First-principles data

Within r²SCAN, an O dangling bond (backed by one Si) with Cl in place of the O near the interface of SiO2 on Si(001) (model 2) (3.8 Å into the amorphous SiO2 from interface 2) (remark: one site in one model; shallow levels aren't counted) is found to have a stable charge across the gap of Si of 0.00 e.